First-principles data

1. CH4 on Si(100)-(2×1) with each dimer atom capped by a single F, 0.85 intact molecules per nm²: r2SCAN+rVV10 E_def,surf 0.01 eV, adsorbate preparation energy 0.00 eV, interaction term of the adsorption energy, with adsorbate and surface in their deformed geometries -0.14 eV, E_ads,nl (nonlocal dispersion part of the adsorption energy) -0.11 eV, zero-point energy change upon adsorption (ΔZPE) 0.04 eV, maximum adsorbate vibrational wavenumber (harmonic approximation) 3166 cm⁻¹
2. SiHCl3 on clean anatase TiO2(101), 0.86 intact molecules per nm²: r2SCAN+rVV10 (remark: at best metastable, as a reacted form is lower in r2SCAN+rVV10) E_def,surf 0.03 eV, adsorbate preparation energy 0.02 eV, interaction term of the adsorption energy, with adsorbate and surface in their deformed geometries -0.77 eV, E_ads,nl (nonlocal dispersion part of the adsorption energy) -0.35 eV, zero-point energy change upon adsorption (ΔZPE) 0.02 eV, maximum adsorbate vibrational wavenumber (harmonic approximation) 2343 cm⁻¹